DFT results

crystal & symmetry & case & method & net moment [μB per atom] & experimental value \\
\hline
Co$_{2}$Cr$_{3}$MnO$_{8}$ & R$\bar{3}$m & - & PBE+U & 0.5 & - \\
ScBi$_{2}$FeO$_{6}$ & R3 & biaxially strained by +0.5% in the (0001) plane & PBE & 0.5 & - \\
MnGaSe$_{2}$I & P2/m & - & mBJ & 0.0 & - \\
K$_{2}$ReF$_{4}$Cl$_{2}$ & P4/mmm & P = 6 GPa & vdW-DF-cx & 0.3 & - \\
HfTaTi2O8 & Pmmm & - & PBEsol & 0.0 & - \\
BaAgVF$_{7}$ & C2 & - & PBE+U & 0.1 & - \\
Fe$_{7}$Co$_{4}$Ni$_{3}$ & P4/mmm & - & r2SCAN & 2.2 & - \\
CrVO3 & R3c & - & PBEsol & 0.2 & - \\
EuPt2CP & Cmcm & - & PBE+U & 0.0 & - \\
Ni2S3O9 & P63/m & - & r2SCAN & 0.0 & - \\
Fe$_{2}$GeSi & P$\bar{6}$m2 & biaxially strained by +3% in the (0001) plane & PBEsol & 0.5 & unstrained FeSi0.5Ge0.5 (alloy, P213): saturation moment per atom 0.1 μB (polycrystal, spontaneous moment) \\
α-iron(II) sulphate & - & ε_[100] = -2.4%, uniaxial & PBE & 0.7 & - \\